the gas-phase dissociation GeMe3(Me-amd) → GeMe3 + Me-amd, Me-amd: N,N'-dimethylacetamidinato by PBE0-D3(BJ)//ωB97X-D3(BJ) (remark: not checked against measurements) -> bond dissociation energy (BDE) at 0 K 3.24 eV
clean Ru(10-10), reaction aniline → NHPh* + H* (by N-H scission), 0.92 nm² supercell, gas pressure 10 Pa by transition-state theory on optB88-vdW//r2SCAN+rVV10 (remark: r2SCAN+rVV10 missed its lab check on sticking probabilities; its electronic state is in doubt; r2SCAN+rVV10's magnetism here may be an artefact; with estimated vibrations) -> log10 k_fwd (k_fwd in s⁻¹, adsorbed reactant) at 250 °C 5.5